At the RPBE ΔSCF on r2SCAN+rVV10 geometries level, a Cl atom (in Cl4Mo; bonded to Mo, and to Co of the surface; one of 2 alike) of reacted MoCl5 (split into Cl4Mo (on Co) and Cl (on Co)) on clean (0001) surface of cobalt (1.19 nm⁻² coverage) (remark: not checked against measurements; other products may be lower) shows a core-level Cl 2p3/2 binding-energy shift (relative to Cl bonded to H in gaseous HCl, after adding the adsorbate-free surface's work function) of -4.22 eV.